WMoSe2Te2 (space group P3m1), +2.25% isotropic strain within the (0001) plane; PBE+D3(BJ) (remark: without LO-TO splitting); highest Γ-point phonon frequency 314 1/cm
Ga5BP6 (space group P3m1); PET-OMat-S (machine-learned potential) (remark: without LO-TO splitting); highest Γ-point phonon frequency 707 1/cm
TiAsCl (space group P3m1), +2% isotropic strain within the (0001) plane; PBE+D3(BJ) (remark: without LO-TO splitting); highest Γ-point phonon frequency 315 1/cm
Ta2CrN3 (space group P-6); PET-OMat-S (machine-learned potential) (remark: without LO-TO splitting); highest Γ-point phonon frequency 653 1/cm